DFT results

With r²SCAN+rVV10, we obtain for Ba₄BiP [P4/mmm] a 3p-projected electron count per P site in the occupied bands of 4.9 and an occupied P 3p band centre relative to EF of -2.48 eV.
With r2SCAN, we obtain for Y₃ZrIr₄ [P4/mmm] a density of states at the Fermi energy of 0.41 per eV per atom.
Calculations on Cs₄CaSn₃Br₁₂ [Im3̄m] with r²SCAN shifted to the HSE06 gap+SOC yield a linear absorption coefficient (direct transitions, 589 nm) of 4.5 per μm and an ideal solar conversion efficiency of a 0.5 micron thick PV cell without phonon-assisted absorption of 25.6 %.
Calculations on Ca₂Cu₃AuAs₄ [P4̄m2] with r2SCAN yield a mean atomic volume of 18 Å³ per atom.